Simulation summary

MACE-MPA-0 (machine-learned potential) predicts that cubic Al$_2$Pd in Fm$\bar{3}$m, no. 225 has a formation enthalpy of -0.62 eV/atom. PET-MAD-S 1.6 (machine-learned potential) gives monoclinic AgRh$_2$La$_2$ in P2/m, no. 10 (+1.2% biaxial strain in the (001) plane) an E$_{strain}$ of 2.766 meV/atom and an average in-plane stress (σ$_{xx}$ + σ$_{yy}$)/2 (tensile > 0) of 1.564 GPa. PBEsol+D3(BJ) gives orthorhombic ordered KLi$_2$P$_{0.5}$Sb$_{0.5}$ in Pmm2, no. 25 a reciprocal of the direction-averaged inverse hole effective mass of 0.380 m_e. PET-OMat-S (machine-learned potential) predicts that rhombohedral Pb$_3$BeSTe$_3$ in R3m, no. 160 (remark: without LO-TO splitting) has a maximum zone-center phonon frequency (no LO-TO splitting) of 556 cm^-1.